Computed values

At the r2SCAN+rVV10 level, an adsorbed niobium cluster of 2 atoms on clean GaAs(110) (most stable flat-lying geometry) shows a shortest intracluster Nb–Nb distance of 2.89 Å, a d<sub>min</sub> to surface Ga of 2.51 Å, a cluster charge by Bader (QTAIM) partitioning of 1.98 e, a total Hirshfeld spin moment of the cluster of 0.0 μB and a cluster–support adhesion energy, E<sub>adh</sub> (gas-phase cluster fixed in the adsorbed geometry as reference, positive for binding) of 7.61 eV.